Relaxed structures from a DFT study of these cases:
- a 2-atom Mg cluster on α-cristobalite SiO2(101) with 2.4 OSiMe3 and 2.4 OH per nm²
- a single Mg adatom on α-cristobalite SiO2(101) with 2.4 OSiMe3 and 2.4 OH per nm²
- a 3-atom Mg cluster on α-cristobalite SiO2(101) with 2.4 OSiMe3 and 2.4 OH per nm²
- a 4-atom Mg cluster on α-cristobalite SiO2(101) with 2.4 OSiMe3 and 2.4 OH per nm²
- a 5-atom Mg cluster on α-cristobalite SiO2(101) with 2.4 OSiMe3 and 2.4 OH per nm²
- a 6-atom Mg cluster on α-cristobalite SiO2(101) with 2.4 OSiMe3 and 2.4 OH per nm²

They can include metastable forms and reference structures, such as a clean host or a free molecule. Learned potentials proposed many of the starting structures, and made any amorphous part.

A slab (C12H48MgO64Si36), relaxed in r2SCAN+rVV10 with the first 40 atoms held:
161
Lattice="12.8567 0 0 -2.0524 12.6918 0 0 0 30.6" pbc="T T F"
H 7.08 2.814 2
H 3.353 5.987 2
H -0.375 9.16 2
H 8.755 12.333 2
H 1.73 0.184 2.474
H 10.859 3.357 2.474
H 7.132 6.53 2.474
H 3.405 9.703 2.474
O 5.86 1.102 3.332
O 2.133 4.275 3.332
O 11.262 7.448 3.332
O 7.535 10.621 3.332
Si 6.589 2.542 3.355
Si 2.862 5.715 3.355
Si -0.866 8.888 3.355
Si 8.264 12.061 3.355
Si 2.254 0.294 3.843
O 9.266 0.518 3.774
Si 11.383 3.467 3.843
O 5.539 3.691 3.774
Si 7.656 6.64 3.843
O 1.812 6.864 3.774
Si 3.929 9.813 3.843
O 10.942 10.037 3.774
O 0 2.816 3.898
O 9.129 5.989 3.898
O 5.402 9.162 3.898
O 1.675 12.335 3.898
Si 5.232 0.017 4.345
O 2.383 1.84 4.29
Si 1.505 3.19 4.345
O 11.512 5.013 4.29
Si 10.634 6.363 4.345
O 7.785 8.186 4.29
Si 6.907 9.536 4.345
O 4.058 11.358 4.29
O 7.806 2.577 4.414
O 4.078 5.75 4.414
O 0.351 8.923 4.414
O 9.48 12.096 4.414
Si 9.103 1.721 4.837
Si 5.376 4.891 4.848
Si 1.648 8.068 4.84
O 10.41 2.671 4.867
O 6.681 5.845 4.868
O 2.956 9.018 4.867
Si 10.778 11.235 4.855
O -0.774 12.19 4.867
O 5.283 0.635 5.836
O 1.522 3.804 5.849
O 10.676 7.001 5.828
O 6.938 10.152 5.845
O 8.881 1.123 6.314
O 5.182 4.295 6.336
O 1.431 7.489 6.327
O 10.591 10.64 6.346
O 9.626 5.07 7.232
Si 4.857 0.193 7.328
O 0.508 1.888 7.31
Si 10.263 6.555 7.322
O 5.896 8.229 7.272
Si 6.525 9.716 7.345
O 2.143 11.41 7.252
Si 1.137 3.375 7.361
O 11.107 0.581 7.641
O 7.382 3.769 7.725
O 3.645 6.943 7.663
Si 9.608 1.161 7.751
Si 5.87 4.326 7.799
Si 2.146 7.525 7.772
O -0.097 10.105 7.778
Si -1.609 10.671 7.827
O 3.747 1.217 7.895
O 9.15 7.565 7.912
O 0.032 4.372 7.996
O 5.412 10.721 7.95
O 6.135 0.243 8.311
Si 12.558 0.882 8.292
O 9.696 2.671 8.332
O 2.435 3.44 8.32
Si 8.88 4.063 8.26
O 11.554 6.606 8.285
Si 5.113 7.227 8.275
O 7.795 9.768 8.336
Si 1.401 10.423 8.304
O 5.925 5.836 8.389
O 2.217 9.028 8.377
O -1.541 12.183 8.407
O 8.747 0.238 8.746
O 5.016 3.385 8.79
O 1.299 6.587 8.764
O 10.37 9.743 8.812
Si 3.653 2.517 8.852
Si -0.071 5.736 8.867
Si 9.017 8.86 8.88
Si 5.333 12.065 8.853
O 12.446 1.483 9.795
O 8.907 4.66 9.767
O 5.048 7.828 9.781
O 1.427 11.053 9.8
H 12.066 2.359 9.91
H 8.427 5.473 9.949
H 4.658 8.698 9.912
H 1.068 11.937 9.931
O 3.396 2.009 10.355
O -0.3 5.413 10.426
O 8.739 8.353 10.371
H 0.053 8.512 10.446
O 5.15 11.695 10.406
H 7.684 2.146 10.692
H 11.21 8.218 10.82
H 5.99 1.735 10.968
H 3.91 4.955 11.226
C -0.635 8.151 11.216
H 9.897 0.322 11.314
C 6.991 1.682 11.399
H 0.938 3.639 11.416
H 6.909 6.051 11.444
H 6.396 9.868 11.352
H 2.285 6.804 11.522
Si -0.153 6.435 11.743
H 5.261 3.962 11.772
Si 5.451 12.619 11.766
Si 3.18 2.661 11.873
Si 8.118 8.153 11.893
H 0.835 1.989 12.03
C 4.215 4.209 11.964
C 1.365 2.939 12.135
H 8.531 5.665 12.066
C 7.693 6.357 12.146
H -0.557 8.846 12.057
C 6.554 9.129 12.138
H 5.686 8.469 12.153
C 7.273 12.626 12.16
H 7.006 2.29 12.307
C 1.609 6.517 12.332
H 7.668 11.642 12.412
H 10.573 5.661 12.74
H 1.96 5.577 12.754
H 3.393 11.76 12.805
H 3.318 0.429 12.91
H 4.155 4.676 12.949
H 9.7 9.762 12.899
H 9.513 0.596 13.011
H 4.834 1.303 13.145
C 3.752 1.411 13.122
H 1.174 3.322 13.14
C 11.614 5.706 13.062
H 7.269 6.241 13.148
H 1.686 7.283 13.11
H 10.276 8.115 13.148
C 9.385 8.74 13.124
H 6.595 9.657 13.092
C 4.435 11.848 13.12
H 11.936 4.685 13.279
H 4.794 10.845 13.35
H 11.66 6.278 13.991
H 4.461 12.436 14.04
H 3.422 1.702 14.123
H 8.948 8.74 14.126
Mg 0.646 10.234 14.836

A slab (C12H48MgO64Si36), relaxed in r2SCAN+rVV10 with the first 40 atoms held:
161
Lattice="12.8567 0 0 -2.0524 12.6918 0 0 0 30.6" pbc="T T F"
H 7.08 2.814 2
H 3.353 5.987 2
H -0.375 9.16 2
H 8.755 12.333 2
H 1.73 0.184 2.474
H 10.859 3.357 2.474
H 7.132 6.53 2.474
H 3.405 9.703 2.474
O 5.86 1.102 3.332
O 2.133 4.275 3.332
O 11.262 7.448 3.332
O 7.535 10.621 3.332
Si 6.589 2.542 3.355
Si 2.862 5.715 3.355
Si -0.866 8.888 3.355
Si 8.264 12.061 3.355
Si 2.254 0.294 3.843
O 9.266 0.518 3.774
Si 11.383 3.467 3.843
O 5.539 3.691 3.774
Si 7.656 6.64 3.843
O 1.812 6.864 3.774
Si 3.929 9.813 3.843
O 10.942 10.037 3.774
O 0 2.816 3.898
O 9.129 5.989 3.898
O 5.402 9.162 3.898
O 1.675 12.335 3.898
Si 5.232 0.017 4.345
O 2.383 1.84 4.29
Si 1.505 3.19 4.345
O 11.512 5.013 4.29
Si 10.634 6.363 4.345
O 7.785 8.186 4.29
Si 6.907 9.536 4.345
O 4.058 11.358 4.29
O 7.806 2.577 4.414
O 4.078 5.75 4.414
O 0.351 8.923 4.414
O 9.48 12.096 4.414
Si 9.103 1.721 4.837
Si 5.376 4.891 4.848
Si 1.648 8.068 4.841
O 10.41 2.671 4.867
O 6.681 5.845 4.867
O 2.956 9.016 4.866
Si 10.777 11.234 4.855
O -0.775 12.191 4.867
O 5.286 0.637 5.835
O 10.678 7.001 5.828
O 6.94 10.153 5.845
O 1.519 3.802 5.851
O 8.882 1.121 6.313
O 5.181 4.296 6.336
O 1.43 7.487 6.327
O 10.588 10.642 6.347
O 9.631 5.071 7.235
O 2.136 11.413 7.244
Si 4.855 0.194 7.325
O 0.502 1.895 7.32
Si 10.264 6.558 7.323
O 5.897 8.228 7.269
Si 6.526 9.715 7.343
Si 1.135 3.38 7.365
O 11.103 0.577 7.648
O 7.384 3.772 7.721
O 3.644 6.942 7.657
Si 9.605 1.161 7.752
Si 5.872 4.328 7.797
Si 2.148 7.53 7.77
O -0.101 10.102 7.782
Si -1.611 10.671 7.828
O 3.745 1.22 7.889
O 9.15 7.569 7.905
O 5.411 10.722 7.944
O 0.035 4.383 8.004
O 6.129 0.241 8.312
Si 12.555 0.883 8.297
O 9.695 2.671 8.332
O 2.437 3.443 8.32
Si 8.882 4.065 8.26
O 11.556 6.615 8.285
Si 5.111 7.229 8.271
O 7.793 9.77 8.338
Si 1.399 10.426 8.3
O 5.923 5.838 8.388
O 2.222 9.034 8.37
O -1.544 12.183 8.407
O 8.741 0.239 8.746
Si 3.654 2.518 8.849
O 5.018 3.386 8.787
O 1.3 6.598 8.767
O 10.363 9.746 8.813
Si -0.07 5.748 8.872
Si 9.013 8.858 8.88
Si 5.328 12.063 8.852
O 12.439 1.472 9.805
O 8.907 4.657 9.769
O 5.043 7.829 9.778
O 1.433 11.058 9.795
H 12.059 2.348 9.924
H 4.655 8.7 9.906
H 1.07 11.94 9.928
H 8.433 5.474 9.952
O 3.403 2.01 10.352
O -0.301 5.436 10.433
O 8.734 8.344 10.37
O 5.148 11.684 10.403
H 0.071 8.539 10.473
H 7.684 2.135 10.699
H 11.227 8.247 10.839
H 5.987 1.728 10.962
H 3.934 4.958 11.228
C -0.62 8.176 11.239
H 9.893 0.273 11.326
C 6.985 1.672 11.4
H 0.963 3.671 11.384
H 6.394 9.861 11.358
H 6.913 6.029 11.457
H 2.295 6.803 11.503
H 5.279 3.954 11.766
Si -0.141 6.453 11.752
Si 5.436 12.607 11.767
Si 3.187 2.668 11.867
Si 8.114 8.142 11.891
H 0.834 2.025 12.001
C 4.235 4.207 11.961
C 1.373 2.969 12.111
H 8.543 5.659 12.066
H 5.68 8.452 12.135
H -0.543 8.864 12.085
C 6.547 9.113 12.135
C 7.7 6.345 12.15
C 7.255 12.612 12.178
H 6.995 2.279 12.309
C 1.627 6.532 12.324
H 7.639 11.636 12.474
H 1.978 5.595 12.754
H 10.59 5.683 12.762
H 3.373 11.749 12.799
H 3.308 0.436 12.914
H 4.179 4.669 12.949
H 9.691 9.761 12.878
H 9.488 0.613 13.007
C 3.743 1.417 13.123
H 1.173 3.357 13.113
C 11.633 5.722 13.075
H 1.718 7.307 13.091
H 10.274 8.12 13.147
C 9.38 8.74 13.118
H 6.582 9.629 13.096
C 4.414 11.832 13.114
H 4.826 1.307 13.153
H 7.286 6.23 13.156
H 11.952 4.698 13.286
H 4.773 10.828 13.337
H 11.689 6.289 14.007
H 4.443 12.415 14.037
H 3.409 1.715 14.12
H 8.944 8.754 14.12
Mg 10.751 12.523 14.569

A slab (C12H48MgO64Si36), relaxed in r2SCAN+rVV10 with the first 40 atoms held:
161
Lattice="12.8567 0 0 -2.0524 12.6918 0 0 0 30.6" pbc="T T F"
H 7.08 2.814 2
H 3.353 5.987 2
H -0.375 9.16 2
H 8.755 12.333 2
H 1.73 0.184 2.474
H 10.859 3.357 2.474
H 7.132 6.53 2.474
H 3.405 9.703 2.474
O 5.86 1.102 3.332
O 2.133 4.275 3.332
O 11.262 7.448 3.332
O 7.535 10.621 3.332
Si 6.589 2.542 3.355
Si 2.862 5.715 3.355
Si -0.866 8.888 3.355
Si 8.264 12.061 3.355
Si 2.254 0.294 3.843
O 9.266 0.518 3.774
Si 11.383 3.467 3.843
O 5.539 3.691 3.774
Si 7.656 6.64 3.843
O 1.812 6.864 3.774
Si 3.929 9.813 3.843
O 10.942 10.037 3.774
O 0 2.816 3.898
O 9.129 5.989 3.898
O 5.402 9.162 3.898
O 1.675 12.335 3.898
Si 5.232 0.017 4.345
O 2.383 1.84 4.29
Si 1.505 3.19 4.345
O 11.512 5.013 4.29
Si 10.634 6.363 4.345
O 7.785 8.186 4.29
Si 6.907 9.536 4.345
O 4.058 11.358 4.29
O 7.806 2.577 4.414
O 4.078 5.75 4.414
O 0.351 8.923 4.414
O 9.48 12.096 4.414
Si 9.103 1.722 4.834
Si 5.377 4.892 4.847
Si 1.648 8.068 4.84
O 10.41 2.671 4.867
O 6.681 5.846 4.866
O 2.957 9.016 4.866
Si 10.778 11.235 4.854
O -0.774 12.191 4.866
O 5.271 0.638 5.835
O 1.53 3.805 5.848
O 10.668 7.006 5.828
O 6.935 10.155 5.845
O 8.881 1.115 6.307
O 5.189 4.294 6.334
O 1.431 7.478 6.323
O 10.596 10.636 6.345
O 9.631 5.067 7.223
Si 4.851 0.191 7.328
O 0.511 1.887 7.299
Si 10.261 6.554 7.324
O 5.889 8.227 7.26
Si 6.519 9.713 7.342
O 2.139 11.409 7.253
Si 1.141 3.374 7.357
O 11.113 0.574 7.626
Si 9.614 1.155 7.74
O 7.393 3.771 7.727
O 3.646 6.926 7.652
Si 5.88 4.324 7.795
Si 2.15 7.516 7.766
O -0.093 10.1 7.791
Si -1.605 10.664 7.826
O 3.747 1.214 7.909
O 9.153 7.558 7.93
O 0.036 4.377 7.982
O 5.412 10.721 7.954
O 6.141 0.249 8.292
Si 12.561 0.881 8.277
O 9.709 2.665 8.312
O 2.436 3.436 8.319
Si 8.895 4.059 8.256
O 11.56 6.606 8.275
Si 5.112 7.224 8.265
O 7.792 9.761 8.328
Si 1.41 10.414 8.308
O 5.929 5.835 8.384
O 2.231 9.021 8.358
O -1.544 12.179 8.402
O 8.754 0.234 8.736
O 5.022 3.384 8.781
O 1.3 6.589 8.765
O 10.364 9.745 8.812
Si 5.333 12.071 8.848
Si 3.657 2.521 8.858
Si -0.069 5.735 8.861
Si 9.011 8.859 8.889
O 12.447 1.48 9.784
O 8.943 4.647 9.764
O 5.042 7.827 9.77
O 1.462 11.02 9.811
H 12.074 2.359 9.903
H 4.639 8.692 9.897
H 8.414 5.421 9.975
H 1.069 11.883 9.985
O 3.412 2.036 10.37
O -0.303 5.389 10.412
O 8.727 8.386 10.392
O 5.138 11.72 10.402
H -0.078 8.494 10.54
H 7.686 2.163 10.633
H 5.986 1.782 10.922
H 11.086 8.131 10.889
H 3.872 5.04 11.089
H 6.774 6.057 11.125
H 9.871 0.362 11.305
C -0.76 8.081 11.29
H 6.364 9.883 11.297
C 6.988 1.723 11.351
H 0.962 3.689 11.393
H 5.262 4.102 11.636
H 2.191 6.839 11.588
C 4.216 4.333 11.848
Si -0.226 6.367 11.766
Si 5.426 12.662 11.753
Si 3.219 2.76 11.862
C 7.457 6.311 11.943
Si 8.003 8.089 11.854
H 8.271 5.586 11.981
Mg -1.648 11.835 12.001
H 0.886 2.058 12.06
C 1.403 3.019 12.131
C 6.509 9.169 12.107
H 7.013 2.352 12.246
H 5.605 8.563 12.181
H -0.712 8.745 12.157
C 7.247 12.67 12.154
C 1.52 6.521 12.391
H 7.643 11.686 12.407
H 10.507 5.461 12.646
H 4.175 4.844 12.813
H 1.916 5.604 12.821
H 3.355 11.844 12.799
H 6.879 6.187 12.864
H 9.493 0.641 13.003
C 11.532 5.536 13.015
H 6.614 9.733 13.036
H 3.393 0.611 13.069
H 1.21 3.424 13.128
C 4.399 11.91 13.107
H 4.921 1.496 13.166
C 3.838 1.604 13.176
H 11.887 4.52 13.202
H 1.549 7.295 13.164
H 10.105 7.811 13.174
C 9.219 8.442 13.215
H 9.548 9.485 13.191
H 4.741 10.9 13.333
H 11.515 6.066 13.97
H 4.443 12.495 14.028
H 3.548 1.984 14.159
H 8.73 8.273 14.178

A slab (C12H48MgO64Si36), relaxed in r2SCAN+rVV10 with the first 40 atoms held:
161
Lattice="12.8567 0 0 -2.0524 12.6918 0 0 0 30.6" pbc="T T F"
H 7.08 2.814 2
H 3.353 5.987 2
H -0.375 9.16 2
H 8.755 12.333 2
H 1.73 0.184 2.474
H 10.859 3.357 2.474
H 7.132 6.53 2.474
H 3.405 9.703 2.474
O 5.86 1.102 3.332
O 2.133 4.275 3.332
O 11.262 7.448 3.332
O 7.535 10.621 3.332
Si 6.589 2.542 3.355
Si 2.862 5.715 3.355
Si -0.866 8.888 3.355
Si 8.264 12.061 3.355
Si 2.254 0.294 3.843
O 9.266 0.518 3.774
Si 11.383 3.467 3.843
O 5.539 3.691 3.774
Si 7.656 6.64 3.843
O 1.812 6.864 3.774
Si 3.929 9.813 3.843
O 10.942 10.037 3.774
O 0 2.816 3.898
O 9.129 5.989 3.898
O 5.402 9.162 3.898
O 1.675 12.335 3.898
Si 5.232 0.017 4.345
O 2.383 1.84 4.29
Si 1.505 3.19 4.345
O 11.512 5.013 4.29
Si 10.634 6.363 4.345
O 7.785 8.186 4.29
Si 6.907 9.536 4.345
O 4.058 11.358 4.29
O 7.806 2.577 4.414
O 4.078 5.75 4.414
O 0.351 8.923 4.414
O 9.48 12.096 4.414
Si 9.103 1.722 4.836
Si 5.376 4.891 4.848
Si 1.649 8.069 4.839
O 10.41 2.671 4.867
O 6.681 5.845 4.867
O 2.957 9.016 4.866
Si 10.778 11.235 4.854
O -0.774 12.191 4.866
O 5.283 0.635 5.837
O 1.518 3.804 5.85
O 10.675 7.001 5.828
O 6.94 10.153 5.845
O 8.881 1.12 6.311
O 5.181 4.295 6.335
O 1.43 7.487 6.324
O 10.589 10.641 6.345
O 9.614 5.074 7.232
O 2.13 11.41 7.245
Si 4.846 0.191 7.324
O 0.491 1.892 7.306
Si 10.253 6.557 7.321
O 5.889 8.229 7.266
Si 6.517 9.716 7.341
Si 1.124 3.377 7.36
O 11.1 0.575 7.648
O 7.379 3.768 7.728
O 3.642 6.941 7.659
Si 9.603 1.161 7.751
Si 5.867 4.325 7.799
Si 2.144 7.527 7.769
O -0.102 10.101 7.783
Si -1.612 10.672 7.826
O 3.74 1.223 7.885
O 9.145 7.575 7.901
O 5.405 10.729 7.935
O 0.024 4.381 7.993
O 6.12 0.24 8.313
Si 12.552 0.883 8.293
O 9.693 2.673 8.326
O 2.422 3.439 8.319
Si 8.876 4.065 8.263
O 11.544 6.609 8.283
Si 5.109 7.229 8.272
O 7.782 9.77 8.338
Si 1.396 10.424 8.304
O 5.919 5.836 8.386
O 2.215 9.03 8.372
O -1.545 12.185 8.402
O 8.733 0.246 8.744
Si 3.643 2.519 8.847
O 5.006 3.388 8.787
O 1.292 6.593 8.759
O 10.356 9.754 8.811
Si 5.323 12.065 8.848
Si -0.079 5.743 8.866
Si 9.008 8.863 8.876
O 12.444 1.48 9.798
O 8.905 4.656 9.772
O 5.04 7.829 9.778
O 1.429 11.056 9.799
H 12.058 2.354 9.914
H 4.654 8.701 9.906
H 1.069 11.939 9.929
H 8.432 5.473 9.956
O 3.391 2.006 10.348
O -0.303 5.426 10.427
O 8.734 8.352 10.367
H 0.065 8.526 10.418
O 5.144 11.679 10.398
H 7.676 2.128 10.704
H 11.225 8.236 10.809
H 5.979 1.714 10.958
H 3.931 4.949 11.228
C -0.616 8.172 11.196
H 9.882 0.277 11.331
C 6.975 1.659 11.401
H 0.948 3.652 11.398
H 6.395 9.862 11.376
H 6.95 6.034 11.487
H 2.307 6.803 11.465
Si -0.131 6.459 11.733
H 5.274 3.942 11.767
Si 5.429 12.595 11.767
Si 3.181 2.66 11.867
Si 8.134 8.157 11.898
H 0.827 2.012 12.036
C 4.231 4.197 11.962
H -0.53 8.874 12.031
C 1.368 2.957 12.126
H 8.59 5.676 12.071
H 5.694 8.433 12.127
C 6.552 9.105 12.144
C 7.744 6.356 12.169
C 7.247 12.604 12.18
H 6.978 2.264 12.312
C 1.642 6.539 12.291
H 7.635 11.625 12.46
H 1.993 5.607 12.729
H 10.607 5.721 12.788
H 3.36 11.726 12.774
H 3.289 0.421 12.895
H 4.177 4.662 12.95
H 9.696 9.808 12.869
H 9.481 0.593 13.017
H 4.813 1.278 13.143
C 3.732 1.398 13.113
H 1.185 3.358 13.126
C 11.658 5.75 13.079
H 1.737 7.322 13.05
H 10.308 8.175 13.127
C 9.404 8.782 13.108
H 6.574 9.607 13.113
C 4.398 11.812 13.102
H 7.346 6.236 13.181
H 11.968 4.726 13.297
H 4.755 10.807 13.327
H 11.739 6.329 14.002
H 4.412 12.392 14.028
H 3.398 1.689 14.113
H 8.979 8.783 14.116
Mg 0.626 10.226 14.852

A slab (C12H48MgO64Si36), relaxed in PBEsol with the first 40 atoms held:
161
Lattice="12.8567 0 0 -2.0524 12.6918 0 0 0 30.6" pbc="T T F"
H 7.08 2.814 2
H 3.353 5.987 2
H -0.375 9.16 2
H 8.755 12.333 2
H 1.73 0.184 2.474
H 10.859 3.357 2.474
H 7.132 6.53 2.474
H 3.405 9.703 2.474
O 5.86 1.102 3.332
O 2.133 4.275 3.332
O 11.262 7.448 3.332
O 7.535 10.621 3.332
Si 6.589 2.542 3.355
Si 2.862 5.715 3.355
Si -0.866 8.888 3.355
Si 8.264 12.061 3.355
Si 2.254 0.294 3.843
O 9.266 0.518 3.774
Si 11.383 3.467 3.843
O 5.539 3.691 3.774
Si 7.656 6.64 3.843
O 1.812 6.864 3.774
Si 3.929 9.813 3.843
O 10.942 10.037 3.774
O 0 2.816 3.898
O 9.129 5.989 3.898
O 5.402 9.162 3.898
O 1.675 12.335 3.898
Si 5.232 0.017 4.345
O 2.383 1.84 4.29
Si 1.505 3.19 4.345
O 11.512 5.013 4.29
Si 10.634 6.363 4.345
O 7.785 8.186 4.29
Si 6.907 9.536 4.345
O 4.058 11.358 4.29
O 7.806 2.577 4.414
O 4.078 5.75 4.414
O 0.351 8.923 4.414
O 9.48 12.096 4.414
Si 9.106 1.722 4.847
Si 1.65 8.066 4.848
O 10.418 2.671 4.884
Si 5.379 4.891 4.86
O 6.688 5.847 4.881
O 2.961 9.018 4.882
Si 10.782 11.233 4.862
O -0.771 12.197 4.884
O 10.681 6.996 5.841
O 5.261 0.622 5.855
O 1.513 3.801 5.861
O 6.949 10.162 5.851
O 8.882 1.128 6.335
O 1.417 7.463 6.329
O 5.188 4.301 6.357
O 10.607 10.622 6.357
O 9.662 5.062 7.278
O 5.875 8.241 7.257
O 2.115 11.444 7.343
Si 4.851 0.221 7.377
O 0.522 1.92 7.393
Si 1.155 3.416 7.398
Si 10.279 6.56 7.351
Si 6.519 9.724 7.354
O 3.655 6.888 7.626
O 11.117 0.594 7.662
O 7.404 3.783 7.735
Si 9.607 1.172 7.78
Si 5.893 4.355 7.821
Si 2.171 7.522 7.761
O -0.085 10.068 7.846
Si -1.596 10.644 7.844
O 9.149 7.563 7.936
O 3.77 1.28 7.952
O 0.047 4.415 8.041
O 5.409 10.741 7.959
O 6.156 0.278 8.336
Si 12.569 0.873 8.314
O 2.465 3.506 8.34
Si 8.892 4.075 8.314
O 11.571 6.646 8.322
Si 5.102 7.238 8.274
O 2.305 9.037 8.322
O 9.708 2.674 8.386
O 5.963 5.87 8.408
O 7.785 9.766 8.362
Si 1.419 10.403 8.38
O -1.527 12.171 8.417
O 8.769 0.238 8.791
O 1.322 6.637 8.808
O 10.358 9.752 8.847
Si 3.673 2.58 8.917
O 5.049 3.439 8.85
Si -0.051 5.782 8.923
Si 9.006 8.853 8.918
Si 5.338 12.074 8.89
O 8.904 4.646 9.835
O 4.98 7.851 9.778
O 12.47 1.353 9.892
H 4.568 8.728 9.863
O 1.487 10.921 9.913
H 8.439 5.479 10.024
H 12.111 2.239 10.082
H 0.723 11.388 10.324
O 3.395 2.138 10.44
O 8.74 8.356 10.42
O 5.15 11.674 10.441
O -0.266 5.465 10.493
H 0.01 8.587 10.499
H 7.701 2.118 10.821
H 11.175 8.245 10.937
H 5.979 1.725 11.053
C -0.645 8.207 11.3
H 4.043 5.076 11.352
H 9.871 0.215 11.457
C 6.978 1.645 11.506
H 0.991 3.768 11.542
H 2.322 6.974 11.489
H 6.398 9.882 11.483
Mg -1.602 12.321 11.482
H 7.026 5.981 11.583
H 5.39 4.023 11.848
Si -0.093 6.508 11.812
Si 5.4 12.566 11.846
Si 3.263 2.783 11.98
Si 8.146 8.162 11.968
C 4.346 4.298 12.07
H 8.708 5.697 12.145
H 5.687 8.359 12.051
H -0.556 8.917 12.139
C 6.527 9.053 12.193
C 1.465 3.141 12.312
C 7.825 6.347 12.252
C 1.691 6.651 12.333
C 7.212 12.548 12.305
H 0.912 2.185 12.376
H 6.984 2.235 12.438
H 7.583 11.554 12.595
H 2.107 5.719 12.739
H 3.289 11.715 12.82
H 10.676 5.693 12.896
H 9.709 9.847 12.933
H 3.223 0.575 13.09
H 4.32 4.744 13.078
H 1.763 7.426 13.115
C 4.34 11.755 13.143
H 9.438 0.541 13.151
H 4.869 1.27 13.159
C 3.798 1.507 13.221
C 11.738 5.76 13.176
H 10.302 8.196 13.229
C 9.397 8.817 13.184
H 6.474 9.462 13.214
H 1.35 3.642 13.288
H 7.447 6.219 13.28
H 4.678 10.722 13.318
H -0.766 4.742 13.406
H 11.811 6.359 14.098
H 4.386 12.297 14.101
H 3.591 1.885 14.237
H 8.945 8.836 14.19

A slab (C12H48MgO64Si36), relaxed in rev-vdW-DF2 with the first 40 atoms held:
161
Lattice="12.8567 0 0 -2.0524 12.6918 0 0 0 30.6" pbc="T T F"
H 7.08 2.814 2
H 3.353 5.987 2
H -0.375 9.16 2
H 8.755 12.333 2
H 1.73 0.184 2.474
H 10.859 3.357 2.474
H 7.132 6.53 2.474
H 3.405 9.703 2.474
O 5.86 1.102 3.332
O 2.133 4.275 3.332
O 11.262 7.448 3.332
O 7.535 10.621 3.332
Si 6.589 2.542 3.355
Si 2.862 5.715 3.355
Si -0.866 8.888 3.355
Si 8.264 12.061 3.355
Si 2.254 0.294 3.843
O 9.266 0.518 3.774
Si 11.383 3.467 3.843
O 5.539 3.691 3.774
Si 7.656 6.64 3.843
O 1.812 6.864 3.774
Si 3.929 9.813 3.843
O 10.942 10.037 3.774
O 0 2.816 3.898
O 9.129 5.989 3.898
O 5.402 9.162 3.898
O 1.675 12.335 3.898
Si 5.232 0.017 4.345
O 2.383 1.84 4.29
Si 1.505 3.19 4.345
O 11.512 5.013 4.29
Si 10.634 6.363 4.345
O 7.785 8.186 4.29
Si 6.907 9.536 4.345
O 4.058 11.358 4.29
O 7.806 2.577 4.414
O 4.078 5.75 4.414
O 0.351 8.923 4.414
O 9.48 12.096 4.414
Si 9.104 1.718 4.852
O 10.418 2.671 4.893
Si 5.378 4.888 4.865
O 6.689 5.847 4.892
Si 1.649 8.065 4.856
O 2.965 9.016 4.893
Si 10.78 11.23 4.874
O -0.767 12.192 4.892
O 5.274 0.641 5.848
O 10.671 7.013 5.839
O 1.526 3.809 5.862
O 6.939 10.159 5.858
O 8.867 1.099 6.329
O 1.408 7.464 6.343
O 5.18 4.277 6.357
O 10.59 10.62 6.372
O 9.614 5.068 7.238
Si 4.828 0.202 7.347
O 0.488 1.886 7.321
Si 10.242 6.567 7.341
O 5.867 8.225 7.274
O 2.111 11.41 7.271
Si 1.118 3.384 7.38
Si 6.496 9.722 7.361
O 11.106 0.52 7.657
O 3.638 6.872 7.656
Si 9.609 1.136 7.77
O 7.393 3.727 7.762
Si 5.88 4.31 7.827
Si 2.146 7.499 7.787
O -0.099 10.05 7.842
O 3.706 1.232 7.911
O 9.112 7.573 7.933
Si -1.61 10.648 7.865
O -0.005 4.389 8
O 5.368 10.736 7.955
O 6.104 0.271 8.348
Si 12.555 0.867 8.315
O 9.744 2.657 8.339
Si 8.901 4.046 8.288
O 11.529 6.635 8.325
Si 5.099 7.208 8.289
Si 1.413 10.4 8.347
O 2.404 3.461 8.372
O 5.955 5.831 8.416
O 2.268 9.013 8.382
O 7.752 9.782 8.387
O -1.515 12.173 8.442
O 8.734 0.24 8.79
O 5.008 3.389 8.834
O 1.288 6.594 8.814
Si 3.63 2.524 8.898
Si -0.096 5.744 8.906
Si 8.976 8.859 8.932
O 10.339 9.751 8.87
Si 5.302 12.072 8.889
O 12.427 1.465 9.834
O 8.957 4.627 9.811
O 4.992 7.811 9.803
H 12.009 2.337 9.942
H 4.543 8.666 9.914
O 1.478 10.997 9.865
H 8.448 5.43 10.015
H 1.072 11.863 10.049
O 3.394 2.014 10.415
O 8.7 8.348 10.435
O 5.115 11.692 10.449
O -0.324 5.398 10.47
H -0.044 8.54 10.588
H 7.764 2.164 10.776
H 11.105 8.174 10.925
H 6.036 1.794 10.983
H 3.92 5.031 11.191
H 6.838 5.954 11.317
C -0.737 8.125 11.336
H 9.895 0.233 11.354
H 0.954 3.704 11.445
H 6.296 9.826 11.399
C 7.026 1.708 11.454
H 2.236 6.816 11.569
H 5.295 4.05 11.746
Si -0.203 6.405 11.822
Si 5.428 12.621 11.824
Si 3.208 2.736 11.926
C 4.242 4.297 11.946
Si 8.007 8.073 11.935
H 0.851 2.069 12.134
H 8.416 5.573 12.093
C 7.559 6.261 12.094
Mg -1.599 11.872 12.123
C 1.388 3.029 12.194
H 5.565 8.412 12.185
H -0.693 8.794 12.211
C 6.446 9.071 12.181
C 7.259 12.578 12.221
H 7.022 2.309 12.378
C 1.569 6.56 12.407
H 7.623 11.58 12.499
H 10.535 5.519 12.783
H 4.193 4.79 12.93
H 1.955 5.658 12.893
H 3.338 11.779 12.86
H 3.356 0.546 13.091
H 9.53 0.568 13.059
C 11.578 5.598 13.121
H 7.042 6.131 13.061
H 1.624 7.387 13.135
C 3.799 1.545 13.236
H 1.207 3.449 13.196
H 6.493 9.586 13.152
H 9.521 9.613 13.179
C 4.387 11.863 13.178
H 4.889 1.44 13.255
H 11.938 4.579 13.328
H 10.136 7.947 13.27
C 9.224 8.554 13.272
H 4.742 10.854 13.425
H 11.593 6.161 14.067
H 4.418 12.468 14.098
H 3.475 1.904 14.226
H 8.736 8.43 14.253
